Calculated properties

Compound, Symmetry, Functional, Remark, Result
Hf₂SnS₂Se₄, #156, rVV10, without LO-TO splitting, highest phonon wavenumber at q = 0 (without LO–TO splitting) 307 1/cm
CaBO₃, #1, GGA-PBEsol, -, calculated energy gap 3.96 eV
Sc₂Au₃Ag, #99, r²SCAN, -, B_0 122 GPa
CoTeI, #59, r2SCAN+rVV10, -, a-axis length 3.772 Å; unit cell dimension b 5.054 Å; lattice parameter c 8.270 Å; crystal density 6.604 g/cm3; average nearest-neighbor distance ⟨d_NN⟩ 2.549 Å; minimum first-shell coordination distance d_min of I 2.590 Å
Cu₂Si, #166, GGA-PBEsol, -, ρ(300 K) 10.9 μΩ cm
CaLuGaSi, Amm2, GGA-PBEsol, -, v_L (polycrystal) 4.698 km s⁻¹; polycrystalline transverse sound velocity 2.827 km s⁻¹; elastic-constant Debye temperature T_D 332.0 K
MoZr₂C₃, #156, GGA-PBEsol, -, density of electronic states g(E) within roughly 0.2 eV on either side of the Fermi level 0.612 states/eV per atom; shear modulus (VRH average) 39.75 GPa; aggregate Young's modulus Y (VRH) 111.1 GPa; elastic modulus C11 252.7 GPa; elastic modulus C12 156.9 GPa; elastic modulus C13 133.4 GPa
Zn₅Se₄Te, #160, GGA-PBEsol, -, elastic modulus C13 36.21 GPa; elastic modulus C33 112.3 GPa; elastic modulus C44 23.91 GPa; ν_H 0.304; v_L (polycrystal) 4.236 km s⁻¹; polycrystalline transverse sound velocity 2.249 km s⁻¹